DFT results

formula	system	method	remark	result
pristine copper (111) substrate	surface Cu atom (bonded to H and 9 Cu, and to Si of the adsorbate; 0.1 Å above the adsorbate-free surface's top heavy atom) beside the adsorbed product of the step SiH3* → SiH2* + H* (earlier: SiH4 dissociates at its bond to H), coverage 1.14 per nm²	r²SCAN on r²SCAN+rVV10 geometries	the product may have lower forms	Bader charge on Cu in the ground state 0.05 e; Bader charge on core-ionised Cu, counting the hole's positive charge 0.57 e
reactant complex (RC) for the ligand-exchange reaction Hf(CH₃O)(CH₃)₃ + Al(CH₃)₃ → Hf(CH₃)₄ + Al(CH₃O)(CH₃)₂ in the gas phase	singlet	ωB97X-D3(BJ)	-	Mayer bond order (MBO) of the additional C–Al bond linking the reactants 0.78; sum of Hirshfeld atomic charges Σq over the fragment from reactant 1 -0.04 e
HfO₂ (polar orthorhombic Pca2₁) doped with Be on 3.12% of the cation sublattice and charge-balanced by vacancies on 1.56% of O sites	clamped to the polar phase's (111) plane at +2% biaxial strain, in its own lowest orientation, one quasi-random Hf31BeO63 cell	r²SCAN	not checked against measurements	pseudocubic lattice parameter, shortest axis 5.073 Å; pseudocubic lattice parameter bpc, with apc ≤ bpc ≤ cpc 5.090 Å; longest edge of the pseudocubic cell 5.296 Å
Pmc21 MgZnO₂ doped with 2.6×10^21 cm^-3 In on Zn sites (12.5% substitution)	ordered alloy, periodic array of neutral dopants, at the undoped r2SCAN lattice, site symmetry m	r²SCAN	not checked against measurements	interatomic distance from In averaged over its first nearest neighbors (1NN) 2.096 Å; shortest In nearest-neighbor distance 2.086 Å; max. In NN distance 2.112 Å; off-site displacement of the indium atom 0.04 Å; average first-shell distance around the replaced atom in the undoped lattice 1.982 Å